CoAl(001)/PbZr0.5Ti0.5O3(001)/CoAl(001) capacitor (P4mm film, Co-terminated electrodes) under short-circuit boundary conditions, 17 cation planes thick, ending in PbO, ordered alloy, CsCl-type CoAl strained to fit the film, abrupt single-domain model, at the interface that the polarization points away from by r²SCAN+rVV10 (remark: not checked against measurements) => O(film)–Co(electrode) contacts per unit interface area 6.3 per nm², min. contact length (film O to electrode Co) 1.75 angstrom, average O(film)–Co(electrode) bond length 1.78 angstrom, Pb(film)–Co(electrode) contacts per unit interface area 6.3 per nm², min. contact length (film Pb to electrode Co) 2.49 angstrom, average Pb(film)–Co(electrode) bond length 2.49 angstrom